Calculated properties

1. layered hexagonal (held flat) Ga0.75Sc0.25N with B on 12.5% of the cation sites, stress-free, one quasi-random Ga30Sc12B6N48 cell: r2SCAN+rVV10 (remark: not checked against measurements) ΔE relative to wurtzite 252.3 meV per formula unit